First-principles data

Ir dissolved in Al1 Rh1 (Pm-3m) (element-rich limits at μi = μi(pure element) or where a vacancy formation energy reaches zero, other compounds neglected) was studied in PBEsol on r2SCAN geometries (remark: the same calculation in r2SCAN missed its lab check; this route is in doubt), where its equilibrium activation energy for diffusion by the Al vacancy mechanism, relative to its most stable site (Rh-rich limit) equals 2.85 eV and its equilibrium activation energy for diffusion by the Al vacancy mechanism, relative to its most stable site (Al-rich limit) equals 8.66 eV. Within r2SCAN, Y dissolved in Al3 Sc1 (Pm-3m) (element-rich limits at μi = μi(pure element) or where a vacancy formation energy reaches zero, other compounds neglected) (remark: this method missed its lab check; this route is in doubt) is found to have an equilibrium activation energy for diffusion by the Al vacancy mechanism, relative to its most stable site (Al-rich limit) of 6.04 eV and an equilibrium activation energy for diffusion by the Al vacancy mechanism, relative to its most stable site (Sc-rich limit) of 2.76 eV.